First-principles data

formula	space group	case	method	remark	result
R-Nb2O5	C2/m, monoclinic	-	r²SCAN	-	vibrational entropy S_vib at T = 50 K 6.3 J/(mol K)
Sc6AtO12	R-3, rhombohedral	-	r²SCAN	-	E above hull 16 meV per atom; ρ_calc 4.94 g/cm^3; DFT+SOC formation energy -3.052 eV per atom
intermetallic TaNb2Ir	Ama2, orthorhombic	-	r²SCAN	-	Ir quadrupolar coupling constant CQ (absolute value) 40.9 MHz; highest zero-field quadrupole resonance frequency of the Ir nuclei 21.7 MHz
intermetallic Fe3Pt	Cmcm, orthorhombic	-	r2SCAN + spin-orbit coupling	-	magnetocrystalline anisotropy constant 1.00 MJ/m³; E_MAE 0.11 meV per magnetic atom; anisotropy field 1.2 T; magnetic hardness parameter √(K/(μ₀M_s²)) 0.55; theoretical maximum energy product 841 kJ/m³
Mg4MnSe5 (magnesium manganese selenide)	C2/m, monoclinic	-	r2SCAN + spin-orbit coupling	-	magnetocrystalline anisotropy constant 0.0060 MJ/m³; E_MAE 0.0076 meV per magnetic atom
intermetallic Ba2MgGa	Cmcm, orthorhombic	-	r²SCAN	-	Mg quadrupolar coupling constant CQ (absolute value) 8.40 MHz; highest zero-field quadrupole resonance frequency of the Mg nuclei 2.37 MHz; Vzz at the Ga nucleus 1.67 ×10²¹ V/m²; (Vxx − Vyy)/Vzz at the Ga site 0.05; Ga quadrupolar coupling constant CQ (absolute value) 6.89 MHz; highest zero-field quadrupole resonance frequency of the Ga nuclei 3.44 MHz
intermetallic Au2Zn	Immm, orthorhombic	197Au nuclear gamma resonance (NGR) spectrum	r²SCAN	-	quadrupole splitting (QS) at the Au site 0.78 mm/s; Vzz at the Au nucleus 7.31 ×10²¹ V/m²; (Vxx − Vyy)/Vzz at the Au site 0.24
La12Si6Bi	Im-3, cubic	-	r²SCAN	-	electron count per formula unit in the interstitial region 0.45
LiV3O8	P21/m	-	r2SCAN0	-	E_f -2.50 eV per atom
intermetallic CoNi14Zn	Amm2, orthorhombic	-	r2SCAN + spin-orbit coupling	-	Co orbital magnetic moment (spin quantization axis along b) 0.074 μB
sinoite (Si2ON2)	-	substitutional vanadium on the silicon site	DD-RSH-CAM	this method failed its lab check on such levels	(0/1+) CTL above the VBM 1.86 eV; (2−/1−) CTL below the CBM 0.86 eV
intermetallic Ni12RhGa3	P4/mmm, tetragonal	-	r2SCAN + spin-orbit coupling	-	local orbital moment on Rh for spin quantisation along the c axis 0.057 μB; orbital moment μL of Rh for spins parallel to the a axis 0.072 μB
AsS2	P21, monoclinic	-	HSE06 + spin-orbit coupling	-	intrinsic σ/τ along the most conductive axis at 900 K 4.3e-05 ×10¹⁸ per Ω m s; undoped electrical conductivity over relaxation time along the second principal axis at 900 K 9.8e-06 ×10¹⁸ per Ω m s; undoped conductivity-to-relaxation-time ratio in the third most conductive principal direction at 900 K 5.2e-06 ×10¹⁸ per Ω m s
intermetallic CrIr3	P63/mmc, hexagonal	-	r²SCAN	-	mean spins by Hirshfeld partitioning (Cr) 1.88 μB
rhombohedral GeTe	-	interstitial hydrogen atom	HSE	-	(1−/1+) CTL above the VBM 0.50 eV; (1−/1+) CTL below the CBM 0.23 eV
intermetallic Ti5Zn	Cmmm, orthorhombic	-	r²SCAN	-	electron count per formula unit in the interstitial region 0.48